compound	system	theory	remark	result
oxygen vacancy near the interface between nitrided SiO2 and the polar faces of 4H-SiC	0.6 Å into the amorphous SiO2 from interface 2, the C face, (000-1), of 4H-SiC against nitrided SiO2, total charge 0, reaction: Si-C + H2 → Si-H + H-C	r²SCAN + transition-state theory with a kT/h prefactor	one path at one site in one model; may include a change elsewhere in the stack; the reactants have a lower arrangement; not checked against measurements	order of magnitude, log10(k/s⁻¹), of the forward rate with zero-point vibrational energy correction at 125 °C -11.9; order of magnitude, log10(k/s⁻¹), of the forward rate with zero-point vibrational energy correction at 400 °C -1.6
threefold-coordinated Si atom (two Si neighbors, one O neighbor, one dangling bond) near the substrate interface in Si(001)/SiO2/HfO2 model 2	0.5 Å into the Si from interface 1, the upper (001) face of Si against SiO2, total charge 0, reaction: Si• + HCl → Si-Cl + H	r²SCAN + transition-state theory with a kT/h prefactor	one path at one site in one model; not checked against measurements	order of magnitude, log10(k/s⁻¹), of the forward rate with zero-point vibrational energy correction at 125 °C 8.1; order of magnitude, log10(k/s⁻¹), of the forward rate with zero-point vibrational energy correction at 400 °C 10.3; base-10 logarithm of the reverse rate constant (s⁻¹) including zero-point energy at 125 °C 7.5; base-10 logarithm of the reverse rate constant (s⁻¹) including zero-point energy at 400 °C 10.0
SiO2 on Si0.5Ge0.5(001) strained to Si	Si dangling bond (backed by two Si and one Ge, a model of the Pb1 centre) near the interface, 1.0 Å into the Si0.5Ge0.5 from interface 1, total charge 0, reaction: Si• + HF → Si-F + H	RPBE + transition-state theory with a kT/h prefactor	one path at one site in one model; a route with other bond changes is lower; the released atom ends up bonded, not free; not checked against measurements	order of magnitude, log10(k/s⁻¹), of the forward rate with zero-point vibrational energy correction at 125 °C -7.3; order of magnitude, log10(k/s⁻¹), of the forward rate with zero-point vibrational energy correction at 400 °C 1.2; base-10 logarithm of the reverse rate constant (s⁻¹) including zero-point energy at 125 °C -3.8; base-10 logarithm of the reverse rate constant (s⁻¹) including zero-point energy at 400 °C 3.2
SiO2 on Si0.75Ge0.25(001) coherently strained to Si	Si dangling bond (backed by two Si and one Ge, a model of the Pb1 centre) near the interface, 1.0 Å into the Si0.75Ge0.25 from interface 1, total charge 0, reaction: Si• + NH3 → Si-NH2 + H	r²SCAN+rVV10 + transition-state theory with a kT/h prefactor	one path at one site in one model; the bonds that change differ from those named; the released atom ends up bonded, not free; not checked against measurements	order of magnitude, log10(k/s⁻¹), of the forward rate with zero-point vibrational energy correction at 125 °C -6.0; order of magnitude, log10(k/s⁻¹), of the forward rate with zero-point vibrational energy correction at 400 °C 2.0
regular Al-O bond near the interface of Al2O3 on As-terminated In0.5Ga0.5As(001)	1.7 Å into the amorphous Al2O3 from interface 1, the upper As-terminated (001) face of In0.5Ga0.5As against Al2O3, total charge 0, reaction: Al-O + H2 → Al-H + H-O	HISS + transition-state theory with a kT/h prefactor	one path at one site in one model; may include a change elsewhere in the stack; not checked against measurements	order of magnitude, log10(k/s⁻¹), of the forward rate with zero-point vibrational energy correction at 125 °C -1.2; order of magnitude, log10(k/s⁻¹), of the forward rate with zero-point vibrational energy correction at 400 °C 4.8; base-10 logarithm of the reverse rate constant (s⁻¹) including zero-point energy at 125 °C -8.4; base-10 logarithm of the reverse rate constant (s⁻¹) including zero-point energy at 400 °C 0.6
a Ge dangling bond (backed by three Ge) near the interface of GeO2 on Ge(001)	1.5 Å into the Ge from interface 2, total charge 0, reaction: Ge-H + HF → Ge-F + H2	r²SCAN + transition-state theory with a kT/h prefactor	one path at one site in one model; the reactants have a lower arrangement; not checked against measurements	order of magnitude, log10(k/s⁻¹), of the forward rate with zero-point vibrational energy correction at 125 °C -7.1; order of magnitude, log10(k/s⁻¹), of the forward rate with zero-point vibrational energy correction at 400 °C 1.3
interface model 3 of SiO2 on Si(001)	Si dangling bond (backed by three Si, a model of the Pb1 centre) near the interface, 1.0 Å into the Si from interface 1, total charge 0, reaction: Si-H → H in one of that atom's back bonds	HSE06 + transition-state theory with a kT/h prefactor	one path at one site in one model; this method missed its lab check	order of magnitude, log10(k/s⁻¹), of the forward rate with zero-point vibrational energy correction at 125 °C -11.4; order of magnitude, log10(k/s⁻¹), of the forward rate with zero-point vibrational energy correction at 400 °C -1.2